{"formula": "Zn atom dissolved interstitially in amorphous LaAlO3", "case": "charge state q = 0, lowest-energy site per supercell, averaged over supercells", "xc": "DFT-r2SCAN", "remark": "this method missed its lab check; a learned potential made the glass", "distance from Zn to its nearest neighbor [Å]": 1.96}
{"formula": "gaseous HfCpBr3", "xc": "PBE0-D3(BJ)", "permanent dipole moment [D]": 4.04, "energy of the highest occupied molecular orbital [eV]": -7.74, "calculated E_gap (HOMO-LUMO) [eV]": 5.85, "E_ZPE [kJ/mol]": 229.1, "molar entropy under standard conditions of pressure, 298 K [J/(mol K)]": 467, "harmonic ν̃ of the most intense IR band [1/cm]": 844}
{"formula": "a-InGaZnO (In:Ga:Zn = 5:1:6)", "case": "In atom (bonded to 5 O and 1 H; to 6 O without the defect; 2.09 Å from the defect) at an O vacancy holding two H (charge +2; as one H on metal and a hydroxyl; the missing O was bonded to 3 In; nearest metals In at 2.0 Å, In at 2.3 Å, In at 2.6 Å, In at 2.9 Å and In at 3.3 Å)", "xc": "DFT-r2SCAN", "remark": "such values missed their lab check, which had only other elements; a learned potential made the glass", "¹¹⁵In nuclear quadrupole coupling constant (C_Q) [MHz]": -299, "asymmetry parameter η of the electric field gradient tensor": 0.68}
{"formula": "hexagonal ReB2", "sg": "P63/mmc", "case": "averaged over orientations, single crystal with fully diffuse surfaces", "xc": "RPBE + a Boltzmann size-effect model", "remark": "not checked against measurements; its bulk resistivity comes from a calculation that missed its lab check", "ρ_film (5 nm, 295 K) [μΩ-cm]": 23.9, "ρ_film (10 nm, 295 K) [μΩ-cm]": 17.1, "ρ_film (20 nm, 295 K) [μΩ-cm]": 13.4, "ρ_film (50 nm, 295 K) [μΩ-cm]": 11.1}
{"formula": "monoclinic HfO2", "case": "sodium substituting for hafnium, charge -2, spin 1/2, about C1 symmetry, nucleus: Hf with 7 O at 2.05 to 2.23 Å, 3.16 Å from the atom with the most spin", "xc": "r2SCAN on HSE06 geometries", "remark": "this charge is never the stable one; the isotropic part lacks core polarization", "¹⁷⁷Hf Fermi contact hyperfine interaction [MHz]": -5.17, "b(¹⁷⁷Hf) in A∥ = a + 2b [MHz]": -0.23}
{"formula": "amorphous ternary oxide containing gallium and zinc in a mole ratio of 2 to 1", "case": "Ga atom (bonded to 4 O; 3.70 Å from the defect) at an O vacancy holding one H (charge -1; as H on metal; the missing O was bonded to 2 Ga and 1 Zn; nearest metals Ga at 1.3 Å, Ga at 2.0 Å, Zn at 2.1 Å, Ga at 3.1 Å and Ga at 3.3 Å)", "xc": "DFT-r2SCAN", "remark": "not checked against measurements; a learned potential made the glass; metals trap two of the electrons, and in HSE06 such forms are almost never as stable as charge +1; without the cell's charged background, about 0.2 eV higher per unit of positive charge; with the core hole its sign may differ", "initial-state Ga 1s core-level binding energy shift relative to the Ga average in the defect-free film [eV]": 0.08, "Ga 1s binding energy shift without final-state effects, relative to the same atom in the absence of the defect [eV]": -0.14}
{"formula": "gas-phase DEA reaction Ta(O)H + e⁻ → TaH + O⁻", "xc": "ωB97M-V//ωB97X-D3(BJ)", "remark": "not checked against measurements; includes a large, rough spin-orbit shift; a ground state's spin is unsure", "thermodynamic threshold energy at 0 K [eV]": 6.33}
{"formula": "α-quartz SiO2", "sg": "P3221", "case": "boron-phosphorus pair (B_Si–P_Si), charge +1, spin 1/2, about C1 symmetry, nucleus: O with 2 Si at 1.59 to 1.62 Å, 2.64 Å from the atom with the most spin", "xc": "DFT-HSE06", "p-orbital spin population in the atom's PAW sphere [electrons]": 0.027}